Calculated properties

K/1H-WS₂ free-standing monolayer with two adjacent top-face S monovacancies (one K atom), saddle-point geometry for through-sheet diffusion by r2SCAN+rVV10 -> E_def of the sheet 7.07 eV
single Mo atom on free-standing ML 1T-PtSe₂ with a top-bottom Se vacancy pair at the shortest possible separation, saddle-point geometry for through-sheet diffusion by r2SCAN+rVV10 -> E_def of the sheet 4.34 eV
single Ni atom on free-standing ML 1T-PtS₂ with a top-bottom S vacancy pair at the shortest possible separation, saddle-point geometry for through-sheet diffusion by r2SCAN+rVV10 -> E_def of the sheet 0.63 eV
single W atom on freestanding monolayer 1H-MoSe₂ with one Mo and its six coordinating Se atoms removed, saddle-point geometry for through-sheet diffusion by r2SCAN+rVV10 -> E_def of the sheet 3.04 eV
one Sb atom on free-standing monolayer GaS with one S vacancy in the upper face, at the transition state for passing through by r2SCAN+rVV10 -> E_def of the sheet 5.42 eV
single Y atom on freestanding pristine monolayer InSe, saddle-point geometry for through-sheet diffusion by r2SCAN+rVV10 -> E_def of the sheet 4.00 eV
one silver atom on an unsupported, defect-free monolayer of 1T-PtS₂, saddle-point geometry for through-sheet diffusion by r2SCAN+rVV10 (remark: the highest hop lies on one face, not in the crossing) -> E_def of the sheet 5.46 eV
one Rh atom on free-standing monolayer 1T-PtSe2 with one Se vacancy in the upper face, at the transition state for passing through by r2SCAN+rVV10 -> E_def of the sheet 2.63 eV